DFT results

| Crystal | Space group | Case | Method | Average outward movement of the atoms coordinating the defect site [Å] | Maximum host-atom displacement [Å] |
|---|---|---|---|---|---|
| TaNb2CN2 | P3m1, No. 156 | point defect V_Nb (q = 0) (site 1 of 4), 48-atom cell | r2SCAN meta-GGA | 0.049 | 0.080 |
| Ca8Sb5Te | I-4 | neutral Sb vacancy (site 2 of 2), 28-atom cell | r2SCAN meta-GGA | 0.141 | 0.228 |
| RbAg3Br6 | P1, No. 1 | point defect V_Ag (q = 0) (site 1 of 3), 30-atom cell | DFT (PBEsol) | 0.108 | 0.375 |
| Hf4PtSe6Te4 | P3m1, No. 156 | point defect V_Hf (q = 0) (site 4 of 4), 45-atom cell | r²SCAN+D3(BJ) | 0.415 | 0.928 |
| MgY2In9 | P4/mmm, No. 123 | point defect Y_In (q = 0) (site 1 of 4), 24-atom cell | r2SCAN meta-GGA | 0.001 | 0.089 |
| SiSn | P3m1 | neutral Sn vacancy (site 3 of 4), 32-atom cell | r2SCAN meta-GGA | -0.808 | 2.724 |
| Ir2Cu3Al3 | P3m1, No. 156 | point defect V_Ir (q = 0) (next to 6 Al and 5 Cu), 32-atom cell | r2SCAN meta-GGA | 0.041 | 0.330 |
| Mg3Y2Si3N8 | Pm | neutral Si vacancy (site 2 of 2), 32-atom cell | r2SCAN meta-GGA | 0.273 | 0.476 |
| MgScCo4B4 | P4/mmm | neutral B-on-Co antisite, 40-atom cell | r2SCAN meta-GGA | -0.025 | 0.075 |
| W5MoIr5Cu | Pm, No. 6 | point defect V_W (q = 0) (site 1 of 5), 24-atom cell | r2SCAN meta-GGA | -0.021 | 0.114 |
| Ag6TeO8 | R-3, No. 148 | point defect V_O (q = 0) (next to 1 O), 30-atom cell | r2SCAN meta-GGA | -0.665 | 0.665 |
| Ta2Nb4As3P3 | Imm2, No. 44 | point defect V_Ta (q = 0) (next to 2 As and 4 P), 48-atom cell | r2SCAN meta-GGA | -0.024 | 0.105 |
| CuNi3Sn2Sb | Cm, No. 8 | point defect Ni_Sn (q = 0) (6-fold site), 35-atom cell | r2SCAN meta-GGA | -0.111 | 0.290 |
| Ca2AgZn4Ge3 | P-4m2 | neutral Ge vacancy (5-fold site), 30-atom cell | r2SCAN meta-GGA | -0.123 | 0.170 |
| HfRuPdGa | I-4m2, No. 119 | point defect V_Ga (q = 0), 32-atom cell | r2SCAN meta-GGA | -0.026 | 0.161 |
| Ta3W | R-3m, No. 166 | point defect Ta_W (q = 0), 32-atom cell | r2SCAN meta-GGA | 0.039 | 0.043 |